Calculated properties

formula, space group, system, functional, remark, E_form [eV]
cobalt disilicide (CoSi2), Fm-3m, "neutral vacant silicon site (Va_Si), removed Si referred to the pure element", PBEsol on rescaled r2SCAN geometries, not checked against measurements, 2.6